First-principles data

Within r²SCAN, AlMoO3 in R-3, rhombohedral is found to have a net spin moment of 0.00 μB/atom.

MnTcBr6 in P312, trigonal was studied in r2SCAN+U+rVV10, where its net spin moment equals 0.00 μB/atom.

Within r²SCAN, Mn2Rh4AlGe in P4/mmm, tetragonal is found to have a net spin moment of 1.15 μB/atom.

Within r²SCAN, CoIr2Pd2 in P-3m1, trigonal is found to have a net spin moment of 0.60 μB/atom.

Within r²SCAN, Li6MgSn in Fm-3m, cubic is found to have a net spin moment of 0.00 μB/atom.

HoPt4Au2Tl in I4/mmm was studied in vdW-DF3-opt2 (remark: 4f moments left out), where its net spin moment equals 0.00 μB/atom.

Li3Co2FeO6 in C2/m was studied in r2SCAN+U (remark: the magnetic order is undecided), where its net spin moment equals 0.08 μB/atom.

BeSiO3 in Ibca, orthorhombic was studied in r²SCAN, where its net spin moment equals 0.00 μB/atom.

Within r2SCANh, Rb2Sr2W2O9 in P-3m1, trigonal is found to have a net spin moment of 0.00 μB/atom.

SrBeF4 in I41/a, tetragonal was studied in r²SCAN, where its net spin moment equals 0.00 μB/atom.

NiTiTa2O8 in Cmm2, orthorhombic was studied in PBE, where its net spin moment equals 0.00 μB/atom.

Li3CuS2 in I-42d was studied in HSE06, where its net spin moment equals 0.00 μB/atom.

KMgP in P4/nmm, tetragonal was studied in r2SCANh, where its net spin moment equals 0.00 μB/atom.

LiSc2Si2 in P4/mbm, tetragonal was studied in r²SCAN, where its net spin moment equals 0.00 μB/atom.

KAuO in I4/mmm was studied in PBE, where its net spin moment equals 0.00 μB/atom.

YbCuBi in P63mc, hexagonal was studied in r²SCAN, where its net spin moment equals 0.00 μB/atom.